Task: estimate the r2SCAN result for BaSrTi2O6 in Fm-3m.
Answer: volume 12.4 Å³/atom